Simulation summary

Task: estimate the DFT (r2SCAN) result for amorphous La2O3-TiO2-Al2O3 (molar ratio 44.5:43.8:11.7) (remark: a learned potential made the glass).
Answer: static dielectric constant 22.4

Task: estimate the DFT (r2SCAN) result for amorphous Al0.53Y0.47O0.83N0.45 (remark: a learned potential made the glass).
Answer: static dielectric constant 14.7

Task: estimate the DFT (r2SCAN) result for amorphous Al0.88Sc0.06Zr0.06O0.95N0.39 (remark: a learned potential made the glass).
Answer: static dielectric constant 10.4

Task: estimate the DFT (r2SCAN) result for amorphous HfO2-ZrO2-La2O3 (molar ratio 57.1:37:5.8) (remark: a learned potential made the glass).
Answer: static dielectric constant 19.9

Q: What does DFT (r2SCAN) give for amorphous B0.28C0.65H0.07 (density 3.063 g/cm³) (remark: a learned potential made the glass)?
A: The static dielectric constant is 13.7.

Q: What does DFT (r2SCAN) give for amorphous Al2O3-Ta2O5 (molar ratio 76:24) (remark: a learned potential made the glass)?
A: The static dielectric constant is 10.8.

Task: estimate the DFT (r2SCAN) result for amorphous Se57Ge17Si14Te12 (remark: a learned potential made the glass).
Answer: static dielectric constant 8.76

Q: What does DFT (r2SCAN) give for amorphous Hf0.74Si0.26O1.58N0.28 (remark: a learned potential made the glass)?
A: The static dielectric constant is 15.9.

Task: estimate the DFT (r2SCAN) result for amorphous Ta2O5-TiO2-SiO2 (molar ratio 61.3:22.6:16.1) (remark: a learned potential made the glass).
Answer: static dielectric constant 17.6

Task: estimate the DFT (r2SCAN) result for amorphous SiO2-CaO (molar ratio 92:8) (remark: a learned potential made the glass).
Answer: static dielectric constant 4.73

Task: estimate the DFT (r2SCAN) result for amorphous HfO2-Sc2O3 (molar ratio 74.2:25.8) (remark: a learned potential made the glass).
Answer: static dielectric constant 20.4

Task: estimate the DFT (r2SCAN) result for amorphous HfO2-MgO-Al2O3 (molar ratio 76.7:19.7:3.6) (remark: a learned potential made the glass).
Answer: static dielectric constant 17.7